First-principles data

r2SCAN meta-GGA gives the (010) As3B2In2P surface (Cm) (7.5 Å slab) an average nearest-neighbour interatomic distance of 2.166 Å, a vertical distance between the film's topmost and bottommost nuclei of 6.788 Å and a separation of the closest pair of atoms of 1.924 Å. r2SCAN meta-GGA gives a (100) film of TaRu2Ge (about 8 Å thick (on the ordered crystal's own axes)) a work function φ of 4.54 eV. r²SCAN+SOC predicts that the Cd_Al defect (5-fold site) in Al3BaZn (I4mm) (on 1 of 15 sublattice sites) has an average DOS within approximately ±0.4 eV of the Fermi level of 0.360 states/eV per atom. r2SCAN meta-GGA gives the Va_La^{0} defect (next to 2 Ge and 1 In) in GeInLa4 (P21/m) (24-site supercell) an average DOS within approximately ±0.4 eV of the Fermi level of 0.998 states/eV per atom. GGA-PBEsol predicts that the Va_Al^{0} defect (next to 6 Ag and 6 Al) in Ag4Al5 (C2/m) (27-atom supercell, Ag-rich conditions) has an E_form of 0.49 eV. HSEsol predicts that Hf3MnSc3Te2 (P-62m) has a theoretical band gap of 0.00 eV. MS1 gives the (110) InLa3Mg2 surface (P4/mmm) (11.0 Å slab) (remark: doubtful: it includes the strain energy of another functional's geometry) a γ_surf of 0.78 J/m^2. r2SCAN meta-GGA predicts that AlCo2Cu2 (I4/mmm) (remark: doubtful: it relaxed to a cell whose proportions differ from the given one's by over 8%; without LO-TO splitting) has a highest optical phonon frequency at Γ of 360 cm^-1. GGA-PBEsol gives PdTa (P4/nmm) an average DOS within approximately ±0.4 eV of the Fermi level of 0.609 states/eV per atom. PET-OMAD-S (machine-learned potential) gives HfSnTi (P63/mmc) a ΔH_mix relative to Ti2Sn (P63/mmc) and Hf2Sn (P63/mmc) of 72.85 meV/atom. MS1 predicts that the (100) RuSi3Th surface (I4mm) (6.3 Å slab) has a work function φ of 3.97 eV. r2SCAN meta-GGA gives the Pb_Ag defect (next to 8 Ag, 3 Mg and 1 Y) in Ag6MgY (C2/m) (8.33% Pb doping) an average DOS within approximately ±0.4 eV of the Fermi level of 0.320 states/eV per atom. r²SCAN+D3(BJ) predicts that a two-dimensional crystal of HNbS2 (R3m) (1 layer thick) has a conduction band minimum below the vacuum level of 4.33 eV. HSE06 hybrid DFT predicts that Au3Co2Hf3 (P-62m) has an average DOS within approximately ±0.4 eV of the Fermi level of 0.425 states/eV per atom. r²SCAN+SOC predicts that the Va_S^{0} defect (next to 2 Sn and 1 Ti) in a sheet of S8Sn2TaTi (36-site supercell) has an average DOS within approximately ±0.4 eV of the Fermi level of 0.137 states/eV per atom. r²SCAN+D3(BJ) gives a neutral Ge vacancy (site 1 of 3) in SnGe3C2 (P3m1) (24-atom cell) an average DOS within approximately ±0.4 eV of the Fermi level of 0.205 states/eV per atom.